According to RPBE//r²SCAN+rVV10, the etch step (*O)2SiF2 + SF4(g) → (*O)SiF3 + *OSF3 (SF4 breaking the Si-O back bond; once the site has reacted with 1 HF) on α-cristobalite SiO2(101) with 4.9 single silanols per nm² (1.63 nm² cell) (remark: not checked against measurements) has an initial-state adsorption energy Ead (negative for binding) of 0.09 eV, a reaction energy ΔEr (product relative to isolated reactants) of 1.45 eV and a reaction energy ΔE at the best site identified (product minus isolated reactants) of 0.96 eV.
At the r²SCAN+rVV10 level, CF3C2H4SH adsorbed on bare (111) face of copper (in-plane cell area 0.88 nm²) shows a supercell dipole moment change due to adsorption, positive when the positive end points to the vacuum of 0.34 e Å, a work function change upon adsorption of -0.69 eV, a zero-point energy correction to the adsorption energy of 0.01 eV and a harmonic-limit adsorption entropy at 250 °C, 1 bar of -180 J/(mol K).
At the RPBE//r²SCAN+rVV10 level, the reaction Al(NMe2)* + 2 F* → Al vacancy + AlF2(NMe2)(g) at a top Al atom (originally bonded to 3 O and 3 F) on fluorinated α-Al2O3(0001) with 15.3 F/nm² (1.37 nm² slab cell) (remark: not checked against measurements) shows an energy required for desorption of the etch product of 0.59 eV.
According to r²SCAN+rVV10, the etch step *Pt + *O → PtO(g) (the Pt is an adatom, and takes O from the terrace) on Pt(111) + 0.9 O nm⁻² (terrace) (1.07 nm² slab cell) (remark: not checked against measurements; its electronic state is in doubt; the product is barely a minimum) has a reaction energy to the adsorbed products, before desorption of 0.58 eV.
At the PBEsol level, WSi2 (C11b), (114)[1-10] symmetric tilt GB, P on Si site (one impurity atom per 0.82 nm²) (remark: not checked against measurements) shows a minimum segregation energy over all sites, relative to a substitutional site in bulk WSi2 (negative if bound) of -0.57 eV.
According to transition-state theory on ωB97M-V//r²SCAN+rVV10, the reaction [C5H13O2Si]* + Hf(MeCp)2Me(OMe) → Me* + [C5H13O2Si]Hf(MeCp)2(OMe)* (Hf(MeCp)2Me(OMe) = methoxo(methyl)bis(methylcyclopentadienyl)hafnium) at a full inhibitor layer of trimethoxy(propyl)silane (bound by Si(nPr)(OMe)3 + H* → SiC5H13O2* + CH4O; 2.5 per nm²) on amorphous HfO2 with 6.7 OH per nm² (1.19 nm² cell, gas at 10 Pa) (remark: not checked against measurements; from a constrained structure, not a true saddle; one patch of a glass that a learned potential made; with estimated vibrations) has an Arrhenius activation energy of the surface reaction starting from the adsorbed state at 250 °C of 3.13 eV, a log10 of the surface reaction rate constant relative to the adsorbed state, k in s⁻¹, T = 250 °C of -19.4 and a log10 of the reaction probability at 250 °C of -29.8.
According to r2SCAN, Cl substituting for Co at the coincidence interface of Si-terminated CoSi2(111) with N-terminated WC-type TaN(0001) (one solute atom per 0.86 nm², matched at 7:12 surface cells, rotated by 10.9°, TaN strained by -2.2% and -2.2%) (remark: not checked against measurements; an idealized interface, with no sites tried inside the TaN; a lower structure may exist; the clean interface may be only metastable) has a minimum segregation energy over all sites, relative to a substitutional site in bulk CoSi2 (negative if bound) of -1.65 eV.
According to HSE06, ZnO (wurtzite), Li content 8.33% and B content 8.33% of cation sites (zero external stress, random alloy modelled by one Zn40Li4B4O48 SQS) (remark: this method missed its lab check) has a computed energy band gap (counting any defect levels) of 2.69 eV.
At the PBE0-D3(BJ) level, gaseous [GaMe2(OEt)]2 shows a d(Ga-C), centre to ligand of 1.956 Å, a d(Ga-O), centre to ligand of 1.961 Å, an IAO net atomic charge on the central gallium atom of 0.97 e, a net Bader charge on the Ga center of 1.54 e and a r(M···M) between the two central atoms of 2.972 Å.
According to r²SCAN+rVV10, Sr-doped tetragonal (P42/nmc) Hf0.5Zr0.5O2 with Sr on 3.12% of cation sites and compensating vacancies on 1.56% of O sites (in-plane cell vectors of the polar phase's (001) plane scaled by -1% biaxial strain, own orientation of lowest energy, one special quasi-random Zr16Hf15SrO63 cell) has a volume per cation of 33.22 Å3 and a σin-plane, mean (+ tensile, − compressive) of -3.5 GPa.
According to r²SCAN ΔSCF on r²SCAN+rVV10 geometries, a C atom (bonded to H and 2 C, and to Si of the surface) of intact adsorbed CoCp(CO)2 on pristine (010) facet of Pnma NiSi (smallest lattice constant b) (at a coverage of 0.89/nm²) (remark: not checked against measurements; the thin slab distorts; the surface is metastable, as it has a lower form; partly dissociated, with a bond stretched by over 18%; a bond of the surface opens) has a core-level C 1s binding-energy shift (relative to C bonded to H, 2 C and Co in gaseous CoCp(CO)2, after adding the adsorbate-free surface's work function) of -1.93 eV, an initial-state part of the C 1s shift (relative to C bonded to H, 2 C and Co in gaseous CoCp(CO)2, after adding the adsorbate-free surface's work function) of 0.34 eV and a final-state (screening) part of the C 1s shift (relative to C bonded to H, 2 C and Co in gaseous CoCp(CO)2, after adding the adsorbate-free surface's work function) of -2.27 eV.
According to RPBE//rev-vdW-DF2, CO(ads) on δ-Ni2Si(100), Ni termination, axes chosen so that b < a < c (slab cell with a surface area of 1.05 nm²) (remark: not checked against measurements; at best metastable in rev-vdW-DF2; a forced packing, past saturation) has a mean energy of adsorption per adsorbed species at 15.3 nm⁻² (more negative = stronger binding, zero = unbound) of 0.02 eV.